{"compound": "ordered Mo₀.₂₅W₀.₇₅O₃", "space_group": "Pm, no. 6", "system": "under biaxial strain of -0.8% in the (001) plane", "method": "HSE06 hybrid DFT", "cell length a [Å]": 3.891, "b-axis length [Å]": 7.331, "c [Å]": 7.746, "ρ [g/cm^3]": 6.309, "mean distance to the closest neighbouring atom [Å]": 1.773, "shortest bond length from W to its first coordination sphere [Å]": 1.740}